Crystal  System  Functional  Remark  min. d(Ga–N), adsorbate Ga to surface N [Å]  Largest Ga-C bond length change, adsorbed minus free molecule [Å]
GaMe3 adsorbed on α-cristobalite SiO2(101) with 4.9 NH2 per nm²  molecular adsorbate, areal density 0.61 nm⁻²  r2SCAN+rVV10  the surface is metastable, as it has a lower form  2.15  0.034